First-principles data

DD-PBE0 on HSE06 geometries predicts that interstitial Nb in diamond cubic Si [Fd-3m] (charge +1, spin 1, about C3v symmetry, nucleus: Si with 4 Si at 2.34 to 2.46 Å and 1 Nb at 2.81 Å, 2.81 Å from the atom with the most spin, mean of 3 alike) (remark: sensitive to the k-mesh) has a Voronoi atomic spin population ρ of 0.054 electrons.